First-principles data

thermal ALD of Ru on Ru(0001) using Ru(chd)(CO)3 and CH3OH, doses: 10 Pa for 2 s then 100 Pa for 10 s, with 5 s purges, chd: 1,3-cyclohexadiene by a mean-field microkinetic model on rev-vdW-DF2 (worse than guessing on published processes) (remark: this model missed its lab check; the model has no sink for the precursor's carbon, so any that stays limits growth; by-products leave only because the model's crowding weakens their binding; unlimited, CVD-like growth from an endless supply of gas, with solid C favoured) -> net Ru loading per cycle at T = 100 °C 0.85 atoms/nm², net Ru loading per cycle at T = 200 °C 910 atoms/nm², net Ru loading per cycle at T = 300 °C 2200 atoms/nm², net Ru loading per cycle at T = 400 °C 17000 atoms/nm²